Relaxed structures from a DFT study of these cases, among others:
- the reaction HBr(g) → HBr(surface, split or whole) on initially bare monoclinic ZrO2(-111), after adsorbing 0.8 HBr per nm²
- the reaction HBr(g) → HBr(surface, split or whole) on initially bare monoclinic ZrO2(-111), after adsorbing 1.5 HBr per nm²
- the removal of one surface atom as H2O(g) on initially bare monoclinic ZrO2(-111), after adsorbing 1.5 HBr per nm²
- the reaction HBr(g) → HBr(surface, split or whole) on initially bare monoclinic ZrO2(-111), after adsorbing 3.0 HBr per nm²
- the removal of one surface atom as H2O(g) on initially bare monoclinic ZrO2(-111), after adsorbing 3.0 HBr per nm²
- the reaction HBr(g) → HBr(surface, split or whole) on initially bare monoclinic ZrO2(-111), after adsorbing 5.3 HBr per nm²
- the removal of one surface atom as ZrBr4(g) on initially bare monoclinic ZrO2(-111), after adsorbing 5.3 HBr per nm²
- the removal of one surface atom as H2O(g) on initially bare monoclinic ZrO2(-111), after adsorbing 5.3 HBr per nm²

They can include metastable forms and reference structures, such as a clean host or a free molecule. Learned potentials proposed many of the starting structures, and made any amorphous part.

The surface at one coverage (Br14H14O72Zr36), relaxed in r2SCAN+rVV10 with the first 36 atoms held:
136
Lattice="11.9703 0 0 -4.9808 11.1149 0 0 0 28" pbc="T T F"
O 8.003 3.232 2
O 2.352 6.937 2
O -3.298 10.642 2
O 10.682 0.442 2.446
O 5.031 4.147 2.446
O -0.619 7.852 2.446
O 4.436 0.532 2.537
O -1.214 4.237 2.537
O 5.106 7.942 2.537
O 8.232 0.659 2.926
Zr 9.528 2.347 2.899
O 2.582 4.364 2.926
Zr 3.877 6.052 2.899
O -3.069 8.069 2.926
Zr -1.773 9.757 2.899
O 1.8 2.027 3.142
O 8.12 5.732 3.142
O 2.47 9.437 3.142
Zr 3.832 2.599 3.155
Zr -1.819 6.304 3.155
Zr 4.501 10.009 3.155
Zr 6.307 0.128 3.431
Zr 0.589 0.353 3.428
Zr 0.657 3.833 3.431
Zr 6.909 4.058 3.428
Zr 6.976 7.538 3.431
Zr 1.258 7.763 3.428
O 5.876 2.143 3.948
O 0.226 5.848 3.948
O 6.546 9.553 3.948
O -0.562 2.257 4.149
O 5.758 5.962 4.149
O 0.108 9.667 4.149
O 8.593 3.098 4.498
O 2.943 6.803 4.498
O -2.708 10.508 4.498
O 3.766 2.963 5.136
O 4.438 10.357 5.141
O -1.876 6.679 5.156
O 6.681 0.2 5.524
O 1.04 3.933 5.517
O 7.358 7.561 5.492
O 0.239 0.336 5.734
O 6.55 4.015 5.73
O 0.941 7.724 5.714
Zr 6.269 9.433 6.032
Zr 5.496 2.062 6.063
Zr -0.128 5.815 6.073
O 4.931 7.851 6.208
O 4.244 0.463 6.292
Zr -0.276 2.309 6.314
O -1.386 4.176 6.264
Zr 6.052 6.012 6.285
Zr 0.388 9.699 6.263
Zr 8.623 3.585 6.463
Zr 2.987 7.275 6.494
Zr -2.752 10.969 6.527
O 9.742 1.721 6.584
O 4.105 5.428 6.605
O -1.538 9.189 6.628
Zr 2.801 3.861 6.739
Zr 8.475 0.128 6.772
Zr -2.819 7.607 6.862
O 8.096 5.581 7.03
O 1.778 1.947 7.075
O 2.474 9.276 7.062
O -3.972 9.358 7.1
O 7.303 1.996 7.226
O 1.657 5.697 7.342
O 5.215 10.283 7.63
O 4.497 2.917 7.69
O -0.96 6.757 7.668
O -0.293 2.666 8.431
O 6.103 6.55 8.423
O 0.46 9.959 8.367
O 8.952 3.595 8.626
H 5.513 10.258 8.557
O 2.09 0.117 8.71
O 3.257 7.343 8.664
O 7.955 0.055 8.83
O 2.43 3.783 8.873
O -3.022 7.289 8.903
H -0.321 10.068 8.942
Zr 7.805 5.484 9.135
Zr 2.26 9.158 9.187
Zr 1.498 1.98 9.276
Zr 7.546 2.014 9.291
H -2.859 10.473 9.329
O 6.493 3.853 9.375
Zr 1.989 5.804 9.477
Zr 4.491 3.39 9.705
O -0.045 5.143 9.754
Zr -1.142 6.938 9.758
O 0.94 7.565 9.797
O 5.645 1.527 9.913
Zr -1.375 3.544 10.015
O 4.038 5.391 10.09
Zr 5.156 7.138 10.13
Br 6.805 9.42 10.328
H 5.384 0.707 10.358
O 9.429 5.305 10.434
O 3.918 8.851 10.43
O 9.131 2.034 10.593
O 3.056 2.178 10.738
O 0.065 2.145 10.782
Br -1.457 9.561 10.754
O 7.011 6.222 10.953
O 1.588 10.208 11.053
H 4.179 9.45 11.161
H 9.251 1.457 11.372
H 2.349 10.546 11.603
H 0.187 1.859 11.707
H 1.129 9.62 11.705
O -1.576 6.923 11.965
H 7.842 8.722 12.225
Br 1.82 4.742 12.261
Zr 8.557 6.033 12.297
Br 5.485 3.501 12.381
H -1.212 7.616 12.533
Zr 3.072 2.445 12.82
Br 10.187 3.817 12.831
Br 4.587 7.093 12.848
O 8.096 8.095 12.941
Br 4.012 10.93 12.872
O 4.496 0.677 13.148
Br 1.285 0.65 13.264
H -0.796 10.895 13.339
H 5.315 0.806 13.648
Br 1.13 8.536 13.626
H 7.461 8.246 13.678
Br 7.663 5.493 14.591
Zr 3.579 8.89 14.817
Br 3.262 3.15 15.223
Br 6.075 9.23 15.35
Br 3.203 6.924 16.278
Br 2.67 10.696 16.287

The surface at one coverage (Br14H14O72Zr36), relaxed in r2SCAN+rVV10 with the first 36 atoms held:
136
Lattice="11.9703 0 0 -4.9808 11.1149 0 0 0 28" pbc="T T F"
O 8.003 3.232 2
O 2.352 6.937 2
O -3.298 10.642 2
O 10.682 0.442 2.446
O 5.031 4.147 2.446
O -0.619 7.852 2.446
O 4.436 0.532 2.537
O -1.214 4.237 2.537
O 5.106 7.942 2.537
O 8.232 0.659 2.926
Zr 9.528 2.347 2.899
O 2.582 4.364 2.926
Zr 3.877 6.052 2.899
O -3.069 8.069 2.926
Zr -1.773 9.757 2.899
O 1.8 2.027 3.142
O 8.12 5.732 3.142
O 2.47 9.437 3.142
Zr 3.832 2.599 3.155
Zr -1.819 6.304 3.155
Zr 4.501 10.009 3.155
Zr 6.307 0.128 3.431
Zr 0.589 0.353 3.428
Zr 0.657 3.833 3.431
Zr 6.909 4.058 3.428
Zr 6.976 7.538 3.431
Zr 1.258 7.763 3.428
O 5.876 2.143 3.948
O 0.226 5.848 3.948
O 6.546 9.553 3.948
O -0.562 2.257 4.149
O 5.758 5.962 4.149
O 0.108 9.667 4.149
O 8.593 3.098 4.498
O 2.943 6.803 4.498
O -2.708 10.508 4.498
O 3.759 2.946 5.123
O -1.885 6.651 5.14
O 4.434 10.374 5.129
O 6.683 0.204 5.511
O 1.036 3.903 5.522
O 7.371 7.592 5.519
O 0.244 0.314 5.734
O 6.576 4.03 5.738
O 0.92 7.732 5.737
Zr 5.539 2.076 6.062
Zr -0.119 5.782 6.067
Zr 6.216 9.483 6.061
O 4.931 7.88 6.229
O 4.254 0.459 6.271
Zr -0.272 2.309 6.326
O -1.384 4.157 6.275
Zr 6.048 6.013 6.31
Zr 0.397 9.726 6.309
Zr 8.612 3.55 6.5
O 4.095 5.45 6.545
Zr 2.961 7.293 6.462
Zr -2.7 10.951 6.491
O 9.757 1.733 6.57
O -1.547 9.127 6.572
Zr 2.816 3.865 6.746
Zr 8.462 0.172 6.759
Zr -2.829 7.562 6.785
O 1.79 1.852 7.065
O 8.15 5.562 7.1
O 2.47 9.321 7.053
O 7.309 1.987 7.256
O 1.666 5.694 7.278
O -4.001 9.382 7.269
O 4.525 2.986 7.598
O -1.093 6.639 7.65
O 5.224 10.39 7.626
O 6.147 6.488 8.374
O 0.434 10.145 8.401
O -0.255 2.708 8.459
O 3.269 7.359 8.577
O 8.944 3.545 8.714
O -2.391 10.953 8.678
O 2.389 3.731 8.843
O 8.17 0.118 8.888
O -3.122 7.518 8.91
Zr 1.506 1.713 9.17
Zr 7.828 5.439 9.185
Zr 2.179 9.147 9.168
O 6.54 3.885 9.428
Zr 2.064 5.752 9.415
O 0.902 7.57 9.381
Zr 7.617 2.058 9.546
O 0.215 0.146 9.565
O 5.693 1.478 9.556
Zr 4.506 3.345 9.62
O 6.351 8.846 9.645
Zr -3.697 9.433 9.553
Zr -1.057 6.985 9.703
Zr 5.21 10.653 9.65
O 4.103 5.324 9.759
Zr 4.384 0.002 9.89
O 0.135 5.183 9.862
Zr 4.961 7.291 9.864
Zr -1.267 3.688 10.001
O 3.305 1.728 10.141
O -2.342 5.451 10.139
O 3.98 9.127 10.152
O 9.734 1.668 10.34
O -1.51 9.108 10.27
H -1.54 8.996 11.247
H 9.704 1.542 11.314
Br 1.309 10.052 11.505
Br 0.728 2.552 11.579
Br 6.709 6.193 11.595
Br 2.875 6.914 11.872
Br 7.232 2.162 12.135
Br -3.765 9.211 12.153
Br 4.11 3.727 12.458
Br -0.684 7.193 12.458
Br 5.169 10.755 12.598
H 3.937 2.161 12.733
Br 9.967 4.01 12.669
Br 3.675 0.394 12.929
H 0.239 5.618 13.422
H 0.067 0.113 13.633
H 1.675 0.413 13.755
O 0.856 4.966 13.905
H 3.539 10.564 13.955
H 9.077 2.802 14.12
H 3.672 6.525 14.16
O 0.808 0.35 14.265
H 0.372 4.278 14.477
H 1.521 5.446 14.458
H 0.578 1.226 14.745
H 8.574 1.554 15.085
O 8.975 2.469 15.073
Br 2.654 10.696 15.131
H 9.931 2.469 15.441
Br 3.32 6.273 15.532
Br -0.057 2.788 15.879
